Calculated properties

crystal  space group  method  intrinsic resistivity at 300 K [μΩ-cm]
Sr2Cu2Cl  P-6m2  GGA-PBEsol  17.4
IrRa2H4  I4/mmm  r²SCAN  16.3
Zr2SiSb3  P-4m2  r²SCAN  29.8
ZrSc2N3  P4/nmm  r²SCAN  20.2